DFT results

## β-Si3N4, +2.4% equibiaxial strain in (0001), other strain components zero
HSE06@PBE results
theoretical band gap E_g: 5.68 eV
measured: unstrained Si3N4 (amorphous): band gap 5.0 eV (298 K)